DFT results

r²SCAN predicts that hexagonal molybdenum phosphide(303̄1) surface has a specific surface energy of 2.29 J/m2. r²SCAN+rVV10 predicts that silicon monotelluride(311) surface (space group Fm3̄m, No. 225) has a specific surface energy of 0.45 J/m2.